First-principles data

N2OSiTi in Cc, at 8 GPa by DFT-LDA → computed smallest direct gap 2.862 eV
MnV in Pm-3m by DFT-LDA → computed band gap 0.00 eV